First-principles data

Q: What does DFT-LDA give for CdBaO2 [P4/mmm]?
A: The formation enthalpy is -1.90 eV atom⁻¹.

Task: estimate the GGA-PBEsol result for Sr4AuZn3 [Pmm2].
Answer: formation enthalpy -0.32 eV atom⁻¹

Task: estimate the MS2 result for TaTi5Sb2 [P-4m2] (remark: doubtful: it includes the strain energy of another functional's geometry).
Answer: formation enthalpy -0.39 eV atom⁻¹

Q: What does GGA-PBEsol give for Ga4ScZrLa2 [P4/mmm]?
A: The formation enthalpy is -0.56 eV atom⁻¹.

Q: What does HSE give for CaMg2NiSe4 [Fmmm]?
A: The formation enthalpy is -1.35 eV atom⁻¹.

Q: What does AM05 give for Pb2HgCa4 [R-3m] (remark: doubtful: it includes the strain energy of another functional's geometry)?
A: The formation enthalpy is -0.56 eV atom⁻¹.

Task: estimate the r²SCAN result for FeCaSrBaSe6 [P42/mmc] (remark: doubtful: it includes the strain energy of another functional's geometry).
Answer: formation enthalpy -1.17 eV atom⁻¹

Task: estimate the r2SCAN+SOC result for TaCs2Cl4I2 [I4/mmm].
Answer: formation enthalpy -1.71 eV atom⁻¹

Task: estimate the r²SCAN result for Sc3YGaN5 [Imm2].
Answer: formation enthalpy -1.70 eV atom⁻¹

Task: estimate the SCAN result for Ti5HfSi4 [P4/m] (remark: doubtful: it includes the strain energy of another functional's geometry).
Answer: formation enthalpy -0.77 eV atom⁻¹

Task: estimate the r2SCAN+rVV10 result for FeGeO2 [Cm].
Answer: formation enthalpy -1.28 eV atom⁻¹

Q: What does HSE give for SnAg7 [Fmmm]?
A: The formation enthalpy is -0.01 eV atom⁻¹.

Task: estimate the MACE-MPA-0 (machine-learned potential) result for Gd4BiSbS4 [P4/mmm].
Answer: formation enthalpy -1.32 eV atom⁻¹

Task: estimate the GGA-PBEsol result for AlW2C [P63/mmc].
Answer: formation enthalpy -0.03 eV atom⁻¹

Task: estimate the GGA-PBEsol result for HfMn2TeO8 [Cmmm].
Answer: formation enthalpy -1.96 eV atom⁻¹

Task: estimate the r²SCAN result for InAlPAs [P3m1].
Answer: formation enthalpy -0.51 eV atom⁻¹

Task: estimate the AM05 result for Sn2SSe [P4/mmm].
Answer: formation enthalpy -0.39 eV atom⁻¹

Task: estimate the BEEF-vdW result for Ba3GeAlSn2 [Imm2].
Answer: formation enthalpy -0.57 eV atom⁻¹

Task: estimate the SevenNet-0 (machine-learned potential) result for AuYOS [Cmme].
Answer: formation enthalpy -1.93 eV atom⁻¹

Q: What does DFT-LDA give for Cr2MoTaC2 [Pm]?
A: The formation enthalpy is -0.23 eV atom⁻¹.

Q: What does AM05 give for Rh2LaSi2 [I4/mmm] (remark: doubtful: it includes the strain energy of another functional's geometry)?
A: The formation enthalpy is -1.11 eV atom⁻¹.

Task: estimate the r2SCAN-L result for CuCdAs [I41md] (remark: doubtful: it includes the strain energy of another functional's geometry).
Answer: formation enthalpy 0.08 eV atom⁻¹

Q: What does HSE give for ZnPb2O3 [P-3m1]?
A: The formation enthalpy is -0.87 eV atom⁻¹.

Task: estimate the r²SCAN result for In3Pd2RhY2La [Amm2].
Answer: formation enthalpy -0.88 eV atom⁻¹

Q: What does r²SCAN give for Zr6Ge2N [P-31m]?
A: The formation enthalpy is -0.61 eV atom⁻¹.

Q: What does SevenNet-0 (machine-learned potential) give for Pd2Pt3Fe4 [C2/m]?
A: The formation enthalpy is -0.17 eV atom⁻¹.

Q: What does GGA-PBEsol give for SrCaPt2O6 [C2/m]?
A: The formation enthalpy is -1.64 eV atom⁻¹.

Task: estimate the GGA-PBEsol result for Ti2MnFeNi2Al2 [P-4m2].
Answer: formation enthalpy -0.51 eV atom⁻¹

Q: What does vdW-DF2 give for MgCd4Zn2Te7 [Imm2] (remark: doubtful: it includes the strain energy of another functional's geometry)?
A: The formation enthalpy is -0.50 eV atom⁻¹.

Q: What does r²SCAN give for distrontium iridium tetroxide [P4/mmm]?
A: The formation enthalpy is -2.14 eV atom⁻¹.

Task: estimate the r²SCAN result for Ta3Ti2Si4 [P21/c].
Answer: formation enthalpy -0.69 eV atom⁻¹

Task: estimate the HSE result for Ni7Mn [P-6m2] (remark: doubtful).
Answer: formation enthalpy -0.12 eV atom⁻¹